Computed values

formula & symmetry & case & method & remark & result \\
\hline
product complex for the gas-phase ligand-exchange reaction VCl4 + BH3 → VHCl3 + BH2Cl & - & 2S+1 = 2 & ωB97X-D3(BJ) & - & entropy difference ΔS vs. free reactants (298 K, 1 bar) -141.3 J/(mol K); d(V–B) of the additional bond between the reactants 2.16 Å; Mayer bond order of the additional V–B bond between the two reactants 0.52; d(V–H) of the additional bond between the reactants 1.83 Å; Mayer bond order of the additional V–H bond between the two reactants 0.33; q$_{Hirshfeld}$ (first reactant fragment) 0.03 e \\
LaF3(0001) & - & ligand transfer F* + SiI4 → I* + SiFI3, which hands I to a top La atom (originally bonded to 9 F), 1.33 nm² cell & rev-vdW-DF2//r²SCAN+rVV10 & not checked against measurements; other bonds change too & net reaction energy including product desorption, relative to the separated reactants -0.55 eV; final-state energy before desorption, relative to the separated reactants -1.22 eV; E$_{des}$ of the gaseous product 0.67 eV \\
α-Ga2O3 & R-3c & Cr on Ga's site, neutral, 3 unpaired electrons, 1e20 defects/cm³ & PBEsol (partly with r²SCAN force constants) + T-matrix and Boltzmann transport & the same calculation in r2SCAN missed its lab check; leaves out scattering by the defect's spin or reorientation & defect contribution to the mean phonon scattering rate at 1.5 THz 0.17 ns⁻¹; defect contribution to the mean phonon scattering rate at 2 THz 0.54 ns⁻¹; defect contribution to the mean phonon scattering rate at 3 THz 3.1 ns⁻¹; defect contribution to the mean phonon scattering rate at 4 THz 14 ns⁻¹; defect contribution to the mean phonon scattering rate at 6 THz 31 ns⁻¹; defect contribution to the mean phonon scattering rate at 8 THz 29 ns⁻¹ \\
oxygen vacancy in amorphous Sn–Zn–O (Sn:Zn = 1:1) & - & per-site values, averaged & HISS + transition-state theory with r²SCAN prefactors & a learned potential made the glass; not checked against measurements & order of magnitude (log10) of the per-second rate of the vacancy's lowest-barrier move at 100 °C, charge state +2 5.0; order of magnitude (log10) of the per-second rate of the vacancy's lowest-barrier move at 250 °C, charge state +2 7.3; order of magnitude (log10) of the per-second rate of the vacancy's lowest-barrier move at 400 °C, charge state +2 8.6 \\
MgF$_{2}$(110) & - & reaction Mg* + 2 F* + N2H4(g) → Mg vacancy + MgF2(N2H4)(g) at a top Mg atom (originally bonded to 5 F), surface unit cell of 1.58 nm² & RPBE//r²SCAN+rVV10 & not checked against measurements & overall reaction energy, normalized per atom removed 3.29 eV \\
3C-silicon carbide & - & chlorine substituting for carbon (Cl$_{C}$), net magnetization 0 μB (q = +3), 1 μB (q = +2) & hybrid DFT (HSE06) & from an extrapolated curve; such barriers missed their lab check, and real ones can be far lower & classical electron trapping barrier from configuration-coordinate potential energy curves, defect charge +3 before capture 0.92 eV \\
amorphous Ga-Zn oxide (Ga:Zn = 1:5) & - & O atom (bonded to 4 Zn; 3.48 Å from the defect) at interstitial H (charge -1; as a hydroxyl; nearest metals Zn at 2.4 Å, Zn at 2.5 Å, Zn at 2.5 Å, Zn at 2.8 Å and Zn at 3.1 Å) & DFT (r2SCAN) & not checked against measurements; a learned potential made the glass; it may ionize in a larger cell; metals trap two of the electrons, and in HSE06 such forms are almost never as stable as charge +1; without the cell's charged background, about 0.2 eV higher per unit of positive charge; with the core hole its sign may differ & initial-state oxygen 1s core-electron binding energy minus its mean value in the film without defects -0.31 eV; initial-state chemical shift of the O 1s XPS binding energy from the same atom's defect-free value -0.20 eV \\
substitutional Ru on the Ni sublattice at the Σ5 (310)/[001] STGB in fluorite NiSi$_{2}$ & - & solute on the Ni site 1.9 Å away from the interface plane, boundary area of 0.92 nm² per solute atom & DFT (r2SCAN) & not checked against measurements & segregation energy E$_{seg}$ (zero: solute substituting in bulk NiSi$_{2}$, negative: bound) 0.06 eV \\
GaN(10$\bar{1}$0) passivated with one NH$_{2}$ group on every outermost Ga and one H atom on every outermost N & - & band of the symmetric N-H stretch of weakly hydrogen-bonded NH2 bonded to Ga (one mode per cell) at the reacting site after the step N-H* + HfCl4 → N-HfCl3* + HCl, 1.0 nm² supercell & DFT (PBEsol) & not checked against measurements; the product may have lower forms; rough, from few k-points & IR band intensity per simulation cell (sum over both field directions parallel to the surface) 10 km/mol \\
Al2SbAs & P-4m2 & Er on Al's site, an ordered alloy & r²SCAN+rVV10 & - & Q$_{Bader}$(Er), q = 0 1.66 e \\
clean silicon-terminated germanium (001) surface, 2×1 & - & reaction BH3(g) → BH2* + H* (dissociative adsorption) at the two atoms of one dimer (bare Si and bare Si), surface cell area 2.56 nm² & rev-vdW-DF2//r²SCAN+rVV10 & r2SCAN+rVV10 missed its lab check on barriers; a higher saddle may lie on the way; the saddle covers only a later part of the step; the saddle covers only part of the step & barrier for the reverse reaction 0.03 eV \\
non-crystalline In-Zn oxide of metal composition In:Zn = 1:5 & - & Zn atom (neighbours O at 1.98, 1.98 and 2.05 Å; H at 1.74 Å; nearest metal Zn at 2.89 Å; 1.74 Å from the defect) at an O vacancy holding one H (charge -1; as H on metal; the missing O was bonded to 1 In and 3 Zn; nearest metals Zn at 1.9 Å, Zn at 2.0 Å, Zn at 2.1 Å, In at 2.6 Å and Zn at 3.1 Å) & LAK on r²SCAN geometries & such values missed their lab check; a learned potential made the glass; metals trap two of the electrons, and in HSE06 such forms are almost never as stable as charge +1; the sign means little, as η is near 1 & ⁶⁷Zn quadrupole coupling constant (C_Q) -11.6 MHz; asymmetry parameter of the nuclear quadrupole interaction 0.92 \\
non-crystalline In-Zn oxide of metal composition In:Zn = 1:2 & - & O atom (neighbours Zn at 2.00 Å (which has 4 O), In at 2.12 Å (5 O), In at 2.17 Å (5 O), In at 2.42 Å (6 O); 2.68 Å from the defect) at an O vacancy (charge +2; the missing O was bonded to 2 In and 2 Zn; nearest metals Zn at 2.2 Å, Zn at 2.7 Å, In at 2.8 Å, In at 3.0 Å and Zn at 3.1 Å) & LAK on r²SCAN geometries & such values missed their lab check; a learned potential made the glass; the sign means little, as η is near 1 & nuclear quadrupole coupling constant C_Q of ¹⁷O -2.66 MHz; asymmetry parameter of the nuclear quadrupole interaction 0.92 \\
the aqueous cleavage of the Si-Cl bond of Si(SiH3)3-Cl (a cluster model of silicon after a halogen's etch) by HF & - & 3 further explicit waters, etchant at 1 mol/L, associative path & ωB97M-V/C-PCM//B3LYP-D4 & this method missed its lab check; a lower path may exist & effective activation Gibbs energy at 25 °C (maximum rise above the lowest preceding minimum, reactants included) 34.2 kJ mol⁻¹; log10(k$_{Eyring}$/s⁻¹) per bond at 25 °C with 1 mol/L etchant 6.8 \\
galena (PbS) & Fm-3m & interstitial Ru & hybrid DFT (HSE06) & a lower state may be missing; a further charge may be stable; this method missed its lab check & lowest stable net charge 0.00 e \\
baddeleyite (zirconium dioxide) & - & chlorine–germanium defect pair (Cl$_{O}$–Ge$_{Zr}$), lowest-energy configuration for each charge state & hybrid DFT (HSE06) & not checked against measurements & relaxation volume for q = -1, E$_{F}$ at the VBM 11.2 Å^3; relaxation volume ΔV$_{rel}$ of the -1 charge state, Fermi energy at the conduction band edge 11.8 Å^3; slope of defect formation energy vs. (001) biaxial tensile strain, charge state -1, Fermi level at VBM -288 meV/%; linear coefficient of E$_{f}$(ε) for uniaxial stress in the [100] direction, ε > 0 in tension, charge state -1, ε$_{F}$ at the VBM -63 meV/% \\
La$_{2}$Si$_{2}$O$_{7}$ glass & - & reaction La-O + H2 → La-H + H-O of one molecule with one La-O bond, one typical site with d(La–O) = 2.53 Å, CN(attacked La) = 8 O, CN(leaving O) = 4 La, ∠La–O–La = 93°, 103° and 111° to this bond & r²SCAN+rVV10 & this method missed its lab check on reaction energies; a learned potential made the glass; other bonds change too; the search is unsure in glasses with a metal; counted from a lower form of the glass & free energy change of the reaction at 25 °C with every gaseous species at 1 bar 2.29 eV; free energy change of the reaction at 400 °C with every gaseous species at 1 bar 2.79 eV; free energy change of the reaction at 900 °C with every gaseous species at 1 bar 3.47 eV \\
amorphous TiSi with one Ti atom replaced by Ge & - & mean across local environments, one per site & DFT (r2SCAN) & not checked against measurements; a learned potential made the glass; only 2 sites gave a value; sites were chosen for an easy hop of the host's atom & migration energy for exchange with a neighbouring Ti vacancy 0.33 eV \\
amorphous In-Ga-Zn oxide (In:Ga:Zn = 3:1:1) & - & In atom (bonded to 6 O at 2.09 to 2.58 Å), defect-free, quenched sample 8 & LAK on r²SCAN geometries & such values missed their lab check, which had only other elements; a learned potential made the glass & ¹¹⁵In quadrupolar coupling constant C_Q 163 MHz \\
CO on AlN(10$\bar{1}$0) capped by one F per surface Al and one H per surface N & - & molecular adsorption, coverage 1.08 nm⁻² & r²SCAN+rVV10 & - & Bader charge on the adsorbate (net, positive for electron loss) 0.02 e; adsorption-induced vacuum level shift -0.15 eV \\
aniline adsorbed on a free monolayer of MoSe2 & - & coverage 0.66 per nm², intact & rev-vdW-DF2//r²SCAN+rVV10 & not checked against measurements & adsorption energy (negative if bound) -0.57 eV \\
amorphous InGaZnO$_{4}$ with a low mass density of 5.24 g cm⁻³ & - & O atom (bonded to 1 In and 2 Ga; 3.05 Å from the defect) at an O vacancy with one H 2.5 Å away (charge -1; as H on metal; the missing O was bonded to 2 In and 2 Zn; the metals nearest to the vacant site are In at 1.7 Å, Zn at 1.8 Å, In at 2.1 Å, Zn at 2.3 Å and Ga at 3.4 Å) & HSE06 on r²SCAN geometries & such values missed their lab check; a learned potential made the glass; it may ionize in a larger cell; metals trap two of the electrons, and in HSE06 such forms are almost never as stable as charge +1 & nuclear quadrupole coupling constant C_Q of ¹⁷O 5.22 MHz \\
Y single atom + V_S(top) + V_S(bottom), nearest pair, in free-standing 1T-PtS$_{2}$ monolayer & - & at the saddle point for penetration through the sheet & r²SCAN+rVV10 & - & absolute out-of-plane displacement from the sheet mid-plane 1.26 Å; Bader charge on the Y atom 1.91 e; Y magnetic moment (Hirshfeld) 0.05 μ_B; total spin moment M$_{tot}$ 1 μ_B; nearest-neighbour Y–S distance 2.60 Å; nearest-neighbour Y–Pt distance 2.73 Å \\
aqueous conversion of [Nb(O2)3(H2O)2]⁻ (roughly dodecahedral, singlet, ligand bound by 6 O) to [Nb(O2)3(H2O)]⁻ (capped octahedral, singlet, ligand bound by 6 O) & - & balanced by liquid water; ligand, in any protonation state: peroxide & ωB97M-V/SMD//B3LYP-D4 with no outer waters & not checked against measurements & standard Gibbs energy change (ΔG°, 25 °C) -6.5 kJ mol⁻¹ \\